First-principles data

EtOH adsorbed on β-Si3N4(0001) with 6.0 Si-H and 6.0 NH per nm², 0.67 intact molecules per nm² | r²SCAN+rVV10 | shortest hydrogen bond (N-H···O, from the surface's H to the acceptor) 2.07 Å | largest change in O-H bond length on adsorption 0.013 Å
tetragonal Zn₂SnO₄ [P4₁22], barium incorporated on the tin sublattice (BaSn) | r²SCAN with HSE06 band edges (remark: the carriers may be the host's own; a charge may not be stable; the host's gap may be too narrow; the carriers probably lie mostly on the host's atoms) | transition level above valence band (+3/+1) 0.54 eV | transition level below conduction band (+3/+1) 2.73 eV